Simulation summary

- Ba2MgPd4Sn3 (P-4m2): r²SCAN reflectance (450 nm) 36 %, reflectance (550 nm) 59 %, reflectance (633 nm) 58 %, reflectance (650 nm) 58 %
- intermetallic VPd3Au2 (No. 65): r²SCAN log moment slope with log volume 1.19, hydrostatic bulk modulus 168 GPa
- intermetallic Ru2Rh4Pd (No. 166): r²SCAN width of hyperbolic range 0.00 eV, mean interband ε2 from 800 to 2500 nm 103
- cesium lithium silver fluoride Cs2LiAgF6 (No. 164): r²SCAN mean spins with what they induce (Ag) 2 μB
- intermetallic Au2Ga3 (No. 164): r²SCAN permittivity at 633 nm (ε1) -27, permittivity at 633 nm (ε2) 19
- palladium copper silicide PdCuSi (No. 129): r²SCAN computed band gap 0.00 eV
- intermetallic Ti2Co2Pt (No. 127): r²SCAN states at the Fermi level per eV per atom of its element (Ti 3d) 0.69, states at the Fermi level per eV per atom of its element (Co 3d) 0.33, states at the Fermi level per eV per atom of its element (Pt 5d) 0.14
- potassium lead promethium bromide KPbPmBr6 (No. 163): r²SCAN+rVV10 hole mass (in the ab plane) 6.5 m_e, hole mass (along c) 7.2 m_e